DFT results

crystal	symmetry	case	functional	remark	result
hexagonal lanthana	P-3m1	vacancy-F pair (V_O–F_O), charge -1, spin 1, on the O site with 6 La at a mean 2.73 Å and the O site with 4 La at a mean 2.39 Å, about Cs symmetry, nucleus: La with 6 O at 2.31 to 2.75 Å and 1 F at 2.93 Å, 3.71 Å from the atom with the most spin	HSE06	-	net spin on the atom (in its Voronoi cell) 0.133 electrons; net s spin on the atom (in its PAW sphere) 0.004 electrons; net p spin on the atom (in its PAW sphere) 0.009 electrons; net d spin on the atom (in its PAW sphere) 0.033 electrons; net f spin on the atom (in its PAW sphere) 0.013 electrons
4H-silicon carbide	-	N-Cl pair (N_C–Cl_C), 4H polytype, charge +1, spin 1/2, on the hexagonal site of C and the hexagonal site of C, about C1 symmetry, nucleus: Si with 3 C at 1.83 Å, 1 Cl at 2.43 Å and 2 Si at 2.64 Å, with the most spin	DD-PBE0 on HSE06 geometries	-	net spin on the atom (in its Voronoi cell) 0.293 electrons
diamond cubic silicon	Fd-3m	Li-Au pair (Li_i–Au_Si), charge 0, spin 1, about C3v symmetry, nucleus: Si with 4 Si at 2.33 to 2.35 Å, 6.11 Å from the atom with the most spin, mean of 3 alike	DD-PBE0 on HSE06 geometries	the ground state is unsure	net spin on the atom (in its Voronoi cell) 0.022 electrons
m-zirconium dioxide	-	Sc-Cl pair (Sc_Zr–Cl_O), charge -1, spin 1/2, on the O site with 3 Zr at a mean 2.09 Å, about C1 symmetry, nucleus: Zr with 6 O at 2.11 to 2.28 Å and 1 Cl at 2.44 Å, with the most spin	PBEsol on HSE06 geometries	-	net spin on the atom (in its Voronoi cell) 0.281 electrons
monoclinic hafnia	P2_1/c	Ti-F pair (Ti_Hf–F_O), charge 0, spin 1/2, on the O site with 3 Hf at a mean 2.08 Å, about C1 symmetry, nucleus: Ti with 6 O at 2.00 to 2.32 Å and 1 F at 2.21 Å, part of the defect and with the most spin	PBEsol on HSE06 geometries	-	net spin on the atom (in its Voronoi cell) 0.850 electrons
rutile titania	P4_2/mnm	Ti-site Co, charge +2, spin 3/2, about Cs symmetry, nucleus: Co with 6 O at 1.81 to 1.91 Å, part of the defect, 1.83 Å from the atom with the most spin	HSE06	a lower, rearranged state exists	net spin on the atom (in its Voronoi cell) 0.317 electrons; net s spin on the atom (in its PAW sphere) -0.008 electrons; net p spin on the atom (in its PAW sphere) -0.017 electrons; net d spin on the atom (in its PAW sphere) 0.311 electrons
wurtzite aluminum nitride	-	Si-B pair (Si_Al–B_Al), charge 0, spin 1/2, about C1 symmetry, nucleus: Si with 4 N at 1.69 to 1.80 Å, part of the defect, 3.78 Å from the atom with the most spin	HSE06	-	net spin on the atom (in its Voronoi cell) 0.001 electrons
sapphire (aluminum oxide)	-	Al-site Tc, charge -1, spin 1/2, about C3 symmetry, nucleus: Tc with 6 O at 2.07 to 2.10 Å, part of the defect and with the most spin	PBEsol on HSE06 geometries	-	net spin on the atom (in its Voronoi cell) 0.788 electrons